Calculated properties

Q: What does r²SCAN+SOC give for holes in CuScTe2 in C2/m (remark: The undoped crystal's own electrons and holes change the coefficient by 10 μV/K or more up to 10¹⁸ per cm³ at 300 K, up to 10¹⁹ at 600 K and up to 10²⁰ at 900 K, and the second set's often at heavier doping and lower temperature too. Those values hang on the gap, and on giving electrons and holes the same relaxation time. r2SCAN usually makes a gap too narrow. HSE06 gives these bands a gap of 0.48 eV)?
A: The maximum power factor per unit relaxation time (PF/τ) at room temperature is 4.3 ×10¹⁰ W/(m K² s), the maximum power factor per unit relaxation time (PF/τ) at 600 K is 13 ×10¹⁰ W/(m K² s) and the maximum power factor per unit relaxation time (PF/τ) at 900 K is 24 ×10¹⁰ W/(m K² s).